DFT results

formula	system	functional	remark	reacting Ru-C distance at the transition state (shorter of two) [Å]	reacting Ru-C distance at the transition state (longer of two) [Å]	reacting Ru-Ru distance at the transition state [Å]
bare Ru(0001)	reaction Ru(tmm)(CO)3 → Ru(tmm)(CO)2* + CO* (Ru(tmm)(CO)3 = tricarbonyl(trimethylenemethane)ruthenium) at a full inhibitor layer of ethanethiol (bound by EtSH → C2H5S* + ½ H2; 6.3 per nm²), 1.57 nm² cell	r²SCAN+rVV10	a spectator ligand has slipped on or left its metal; an unconfirmed saddle; the inhibitors move aside, over an unknown barrier	1.87	2.73	2.95